First-principles data

[r2SCAN+rVV10] hydroxylated α-Al₂O₃(0001) slab bearing 15.3 bridging OH per square nanometer of surface, band of the symmetric C-H stretch of CH3 bonded to C (mixed with the antisymmetric C-H stretch of CH2 bonded to two C; one mode per cell) at the reacting site after the step O-H* + Ru(EtCp)2 → O-Ru(EtCp)* + EtCpH, slab model with a cell area of 1.4 nm² (remark: such values missed their lab check in r2SCAN+rVV10; the product may have lower forms): harmonic wavenumber = 3006 1/cm, Morse-estimated fundamental ν_01 = 2875 1/cm